Simulation summary

compound & case & theory & remark & result \\
\hline
the reaction N2H4* → NH2NH* + H* on Ru(0001) precovered with 2.9 CH2CHCH2 per nm² & 1.02 nm² cell & optB88-vdW//rev-vdW-DF2 & the same calculation in rev-vdW-DF2 missed its lab check on clean surfaces' barriers; any barrier to entering the layer is left out & transition-state energy relative to the gas-phase reactant -0.33 eV \\
the reaction N2H4* → NH2NH* + H* on Mo(110) precovered with 2.7 N(CH3)2 per nm² & 1.12 nm² cell & r²SCAN+rVV10//rev-vdW-DF2 & the same calculation in rev-vdW-DF2 missed its lab check on clean surfaces' barriers; any barrier to entering the layer is left out & transition-state energy relative to the gas-phase reactant -1.05 eV \\
reaction Rh(MeCp)(chd)* → Rh(MeCp)* + chd* on Rh(111) precovered with 7.6 CO per nm² & 1.57 nm² cell, chd: 1,3-cyclohexadiene & rev-vdW-DF2 & this method missed its lab check on clean surfaces' barriers; the barrier may be too high, as the path starts above the reactants' lowest state; any barrier to entering the layer is left out & transition-state energy relative to the gas-phase reactant -0.84 eV \\
reaction Ir(EtCp)(CO)2* → Ir(EtCp)(CO)* + CO* on Ir(111) precovered with 5.6 NH per nm² & simulation cell of 1.61 nm² in the surface plane & r²SCAN+rVV10//rev-vdW-DF2 & the same calculation in rev-vdW-DF2 missed its lab check on clean surfaces' barriers; the layer has a lower arrangement that the search missed; the barrier may be too high, as the path starts above the reactants' lowest state; the layer rearranges into a higher form than its reference, and a lower one may exist; the search may have missed a lower arrangement of the layer & transition-state energy relative to the gas-phase reactant -2.11 eV \\
reaction Si$_{2}$H$_{6}$* → SiH$_{3}$SiH$_{2}$* + H* on Si-terminated tetragonal MoSi$_{2}$(112) precovered with 4.0 PF$_{3}$ per nm² & simulation cell of 1.24 nm² in the surface plane & rev-vdW-DF2 & this method missed its lab check on clean surfaces' barriers; the layer has a lower arrangement that the search missed; the surface itself rearranges; counts from the reactant's rearranged layer; the top may be too high, as its layer is in a higher form than the reactant's; the search may have missed a lower arrangement of the layer & transition-state energy relative to the gas-phase reactant -0.01 eV \\
reaction WO$_{2}$Cl$_{2}$* → WOCl$_{2}$* + O* on Si-terminated tetragonal WSi$_{2}$(112) precovered with 4.8 CH$_{3}$ per nm² & simulation cell of 1.24 nm² in the surface plane & RPBE//rev-vdW-DF2 & the saddle has no imaginary mode on a rigid slab; the surface itself rearranges; the layer rearranges into a higher form than its reference, and a lower one may exist & transition-state energy relative to the gas-phase reactant 1.41 eV; change in transition-state energy from the clean surface, with both energies relative to the gas 1.68 eV \\
reaction Co(iPr-dad)2* → Co(CH3CH(CH3)NCHCNCH(CH3)CH3)(iPr-dad)* + H* on Co/Si-terminated CoSi(100) precovered with 5.1 Cl per nm² & 1.56 nm² cell, iPr-dad: 1,4-diisopropyl-1,4-diazabutadiene & RPBE//rev-vdW-DF2 & the barrier may be far too high, as the path may not begin at the reactant's lowest pose; any barrier to entering the layer is left out & transition-state energy relative to the gas-phase reactant 2.14 eV \\
reaction Ni(CH2CHCH2)(Cp)* → Ni(CH2CHCH)(Cp)* + H* on Ni/Si-terminated NiSi(111) precovered with 5.2 Cl per nm² & simulation cell of 1.16 nm² in the surface plane & rev-vdW-DF2 & this method missed its lab check on clean surfaces' barriers; the layer rearranges into a higher form than its reference, and a lower one may exist; the search may have missed a lower arrangement of the layer; the barrier may be too low, as DFT didn't follow the whole path; any barrier to entering the layer is left out & transition-state energy relative to the gas-phase reactant -0.01 eV \\
reaction Co(acac)2* → Co(acac)* + acac* on Al/Co-terminated CoAl(110) & acac: acetylacetonate & RPBE//rev-vdW-DF2 & - & transition-state energy relative to the gas-phase reactant 1.03 eV \\
reaction Ru(chd)(CO)3* → Ru(CO)3* + chd* on Al-terminated RuAl(100) precovered with 1.9 CH3CH(CH2)CH3 per nm² & 1.61 nm² cell, chd: 1,3-cyclohexadiene & RPBE//rev-vdW-DF2 & a lower path may have been missed; any barrier to entering the layer is left out; DFT didn't follow the whole path & transition-state energy relative to the gas-phase reactant 1.15 eV \\
SiH$_{3}$–H bond-breaking step SiH$_{4}$* → SiH$_{3}$* + H* on Si-terminated TaSi$_{2}$(10-12) with 7.9 CH$_{3}$O nm⁻² preadsorbed & simulation cell of 1.53 nm² in the surface plane & r²SCAN+rVV10//rev-vdW-DF2 & the same calculation in rev-vdW-DF2 missed its lab check on clean surfaces' barriers; the layer has a lower arrangement that the search missed; the surface itself rearranges; counts from the reactant's rearranged layer; the top may be too high, as its layer is in a higher form than the reactant's; the search may have missed a lower arrangement of the layer; may include a further rebuilding of the surface; any barrier to entering the layer is left out & transition-state energy relative to the gas-phase reactant -0.09 eV \\
reaction Co(iPr-amd)2* → Co(CH3CH(CH3)NC(CH2)NCH(CH3)CH3)(iPr-amd)* + H* on Si-terminated CoSi2(111) precovered with 4.0 I per nm² & 1.49 nm² cell, iPr-amd: N,N'-diisopropylacetamidinate & RPBE//rev-vdW-DF2 & any barrier to entering the layer is left out; may be bound too weakly, as this method favours another spin & transition-state energy relative to the gas-phase reactant 3.18 eV \\
the reaction MoOCl4* → MoCl4* + O* on Si-terminated Mo3Si(110) precovered with 17.7 Mo per nm² & 1.35 nm² cell & optB88-vdW//rev-vdW-DF2 & the same calculation in rev-vdW-DF2 missed its lab check on clean surfaces' barriers; the saddle has no imaginary mode on a rigid slab; a reactant or product has no intact minimum & transition-state energy relative to the gas-phase reactant -7.64 eV; change in transition-state energy from the clean surface, with both energies relative to the gas -4.60 eV \\
decomposition of Si$_{2}$Cl$_{6}$* into SiCl$_{2}$SiCl$_{3}$* and Cl* over Si-terminated C54 TiSi$_{2}$(111) with N(CH$_{3}$)$_{2}$ preadsorbed at 3.7 × 10¹⁴ cm⁻² & simulation cell of 1.36 nm² in the surface plane & RPBE//rev-vdW-DF2 & the barrier may be too low, as DFT didn't follow the whole path & transition-state energy relative to the gas-phase reactant 1.35 eV \\
SiH$_{2}$Cl$_{2}$* dissociation into SiH$_{2}$Cl* and Cl* on Si-terminated NbSi$_{2}$(10-12) with 16.3 preadsorbed F atoms per nm² & simulation cell of 1.53 nm² in the surface plane & rev-vdW-DF2 & this method missed its lab check on clean surfaces' barriers; the layer has a lower arrangement that the search missed; the barrier may be far too high, as the path may not begin at the reactant's lowest pose; the surface itself rearranges; counts from the reactant's rearranged layer; the top may be too high, as its layer is in a higher form than the reactant's; may include a further rebuilding of the surface & transition-state energy relative to the gas-phase reactant 5.07 eV \\
reaction Cu(P(CH3)3)(acac)* → Cu(acac)* + P(CH3)3* on Al-terminated θ-CuAl2(001) precovered with 5.5 CH3 per nm² & 1.83 nm² cell, acac: acetylacetonate & rev-vdW-DF2 & this method missed its lab check on clean surfaces' barriers; the saddle has no imaginary mode on a rigid slab; the surface itself rearranges; the layer rearranges into a higher form than its reference, and a lower one may exist; further bonds break past the saddle & transition-state energy relative to the gas-phase reactant -1.36 eV \\